DFT results

## HfO2(-111) (monoclinic, hydroxylated, 2.3 terminal OH + 2.3 bridging OH + 2.3 H2O per nm²), surface Hf atom (bonded to 6 O, and to N of the adsorbate; 1.9 Å below the adsorbate-free surface's top heavy atom) beside the adsorbed product of the step O-H* + SiH2(NEt2)2 → O-SiH2(NEt2)* + HNEt2, surface coverage 0.76 nm⁻²
PBEsol ΔSCF on r2SCAN+rVV10 geometries results
remark: its lab check passed, but had no case like this; its calibration, in a metal, may not carry over; the product may have lower forms; less sure for a transition metal in a compound
Hf 4f7/2 binding energy (referenced to the vacuum level of the adsorbate-free surface, calibrated to one measured line): 20.82 eV